Calculated properties

| Crystal | Space group | System | Theory | Remark | Result |
|---|---|---|---|---|---|
| ZnInGaO4 | R3m | Fe on In's site, ordered model, charge +1, 4 unpaired electrons, no free-carrier scattering, 1e20 defects/cm³, averaged over directions | r²SCAN + T-matrix and Boltzmann transport | this method missed its lab check on dopants that give free carriers; the defect's scattering is probably a little low; leaves out scattering by the defect's spin or reorientation; the change in the bonds probably reaches beyond the atoms calculated; the real, disordered material conducts heat much less well | lattice thermal conductivity at 300 K (free paths limited by boundaries to 20 nm) 5.03 W/(m K); lattice thermal conductivity at 300 K (free paths limited by boundaries to 100 nm) 8.46 W/(m K); lattice thermal conductivity at 300 K (free paths limited by boundaries to 1000 nm) 13.9 W/(m K) |
| 4H-SiC | - | Mo(Si), 4H phase, 1×10²⁰ defects/cm³ on Si k sites, +1 charge state, spin moment 1 μ_B each, excluding scattering by free carriers, isotropic average | PBEsol (partly with r²SCAN force constants) + T-matrix and Boltzmann transport | the same calculation in r2SCAN missed its lab check on dopants that give free carriers; leaves out scattering by the defect's spin or reorientation; rough, as its electronic state depends on the k-points; the force constants are rough; sensitive to a small gap between the defect's levels | lattice thermal conductivity at 300 K (with only the defect's mass change) 183 W/(m K) |